First-principles data

With DFT-HSE06, we obtain for In6AlSb7 (R3m) (-1.5% uniaxial strain along [1-100]) a calculated electronic band gap of 0.46 eV.